r²SCAN+rVV10 gives As_S (site 3 of 3) in TaMoS3Se (P3m1) (8.33% As) (remark: doubtful: the average over energy may be far from the value at the Fermi level itself, and can even change the other way) a density of states within about 0.4 eV of the Fermi energy of 0.352 states/eV per atom.

MS2 gives Pd_i^0 in Ir2PtPdSi4 (Pm) (32-atom cell) a density of states within about 0.4 eV of the Fermi energy of 0.180 states/eV per atom.

revPBE predicts that L12 Cu3Pt (remark: doubtful) has a density of states within about 0.4 eV of the Fermi energy of 0.407 states/eV per atom.

r²SCAN gives Vac_N^0 (site 3 of 3) in HfZr4C2N3 (Cm) (30-atom cell) a density of states within about 0.4 eV of the Fermi energy of 0.244 states/eV per atom.

PBE gives Al_Ni (next to 8 Ni and 4 Si) in Ni6GeSi (P4/mmm) (8.33% Al) a density of states within about 0.4 eV of the Fermi energy of 0.583 states/eV per atom.

BLYP predicts that RuCuAl4 (R-3m) has a density of states within about 0.4 eV of the Fermi energy of 0.392 states/eV per atom.

LDA gives Ge_In in Ag6InSn (Pmm2) (1 in 4) a density of states within about 0.4 eV of the Fermi energy of 0.307 states/eV per atom.

PBEsol gives Ni_Au (site 2 of 2) in Au3Ag3Sn2 (Amm2) (1 in 12) a density of states within about 0.4 eV of the Fermi energy of 0.328 states/eV per atom.

PBEsol gives Vac_Cu^0 in Cu2TlTe2 (I4/mmm) (25-atom cell) a density of states within about 0.4 eV of the Fermi energy of 0.389 states/eV per atom.

r²SCAN gives CoNiSi4 (R-3m) a density of states within about 0.4 eV of the Fermi energy of 0.186 states/eV per atom.

PBE predicts that Mo_Ti (site 3 of 3) in HfTi3Si3Ge (Pm) (1 in 12) has a density of states within about 0.4 eV of the Fermi energy of 0.439 states/eV per atom.

PBEsol predicts that Pb substituting for Ir in LaIrGe (I41md) (1 in 10) has a density of states within about 0.4 eV of the Fermi energy of 0.704 states/eV per atom.

PBE gives RhCo2 (P3m1) a density of states within about 0.4 eV of the Fermi energy of 1.124 states/eV per atom, a spin polarization P close to the Fermi level of -20.97 % and a largest local magnetic moment (spin contribution) of 1.863 μ_B.

WC predicts that nickel monoaluminide (R-3m) has a density of states within about 0.4 eV of the Fermi energy of 0.425 states/eV per atom.

PBE predicts that Ga_i^0 in α-gallium (32-atom cell) has a density of states within about 0.4 eV of the Fermi energy of 0.297 states/eV per atom.

PBEsol gives W_Zr in ZrTiN2 (R-3m) (25% W) a density of states within about 0.4 eV of the Fermi energy of 0.410 states/eV per atom.

PBEsol predicts that Y_Hf (next to 6 Si and 4 Ta) in HfTaSi (Amm2) (25% Y) (remark: doubtful: the average over energy may be far from the value at the Fermi level itself, and can even change the other way) has a density of states within about 0.4 eV of the Fermi energy of 0.681 states/eV per atom.

LDA gives S substituting for N (site 6 of 6) in Hf3ZrTi2N6 (Pm) (1 in 12) a density of states within about 0.4 eV of the Fermi energy of 0.366 states/eV per atom.

rev-vdW-DF2 predicts that Bi_Te (site 3 of 6) in Mo2SeTe3 (Pm) (16.7% Bi) has a density of states within about 0.4 eV of the Fermi energy of 0.457 states/eV per atom.

r²SCAN+rVV10 predicts that Pt2SSe2Te (P3m1) has a density of states within about 0.4 eV of the Fermi energy of 0.218 states/eV per atom.

PBE gives BaCaTa2O6 (Fm-3m) a density of states within about 0.4 eV of the Fermi energy of 0.231 states/eV per atom.

PBE gives Zr2CSe (R-3m) (remark: doubtful) a density of states within about 0.4 eV of the Fermi energy of 0.311 states/eV per atom.

LDA predicts that Au3MgZn2 (P-3m1) has a density of states within about 0.4 eV of the Fermi energy of 0.237 states/eV per atom.

PBE predicts that NbTiO4 (P4/mmm) (remark: doubtful) has a density of states within about 0.4 eV of the Fermi energy of 0.640 states/eV per atom and a spin polarization P close to the Fermi level of 31.03 %.